Simulation summary

Q: What does OFR2 give for IrRhCdAl [F-43m]?
A: The D(E) averaged from about 0.2 eV below to about 0.2 eV above EF is 0.308 states/eV per atom and the average electron speed at the Fermi level is 7.555 10⁵ m/s.